DFT results

| formula | symmetry | functional | remark | effective mass of electrons [mₑ] |
|---|---|---|---|---|
| CdHgZn2Te4 | P-42m | SOGGA | - | 0.04 |
| MgHg4STe4 | Imm2, orthorhombic | HISS | - | 0.06 |
| Na2CdSiSe4 | I-42m, tetragonal | PBEsol+D4 | doubtful | 0.19 |
| Li2SnGeSe3S | Cm, monoclinic | r2SCAN | - | 0.45 |
| Hg4BeS4Se | R3m | r2SCAN | doubtful: the gap is so narrow that the bands may be inverted | 0.04 |
| K2CdSiS4 | C2, monoclinic | SG4 | - | 0.35 |
| Al4PAs2Sb | R3m, rhombohedral | r2SCAN+D4 | - | 0.33 |
| KGaPH | P3m1, trigonal | r2SCAN+D4 | - | 0.17 |
| CsRbThSnS4 | P2/m, monoclinic | r2SCAN+SOC | - | 0.74 |
| MgZrSiO5 | Cc, monoclinic | r2SCAN | - | 0.89 |
| CaPb2WO6 | C2/m, monoclinic | OFR2 | - | 0.81 |
| Hf3ZrO8 | P1, triclinic | BEEF-vdW | - | 1.61 |